Simulation summary

HSE06 + one-dimensional multiphonon theory predicts that a Mg-on-Si substitution paired with interstitial C in 4H-SiC (k-type Si site, M = 1 μB (q = +1), M = 0 μB (q = 0), metastable structure at q = 0) (remark: it has rearranged away from the named sites; other routes probably dominate; such values missed their lab check badly, and real capture can be far faster) has a σ$_{n}$(T = 300 K) for direct multiphonon capture of an electron at a defect of charge +1 of 5.6e-21 cm², a σ$_{n}$(T = 150 K) for direct multiphonon capture of an electron at a defect of charge +1 of 5e-21 cm², a σ$_{n}$(T = 450 K) for direct multiphonon capture of an electron at a defect of charge +1 of 1.1e-20 cm², a C$_{n}$ (300 K, direct multiphonon capture, defect charge q = +1 before capture) of 1.1e-13 cm³/s and an activation energy of the electron capture cross-section near 300 K, charge state +1 of 0.03 eV.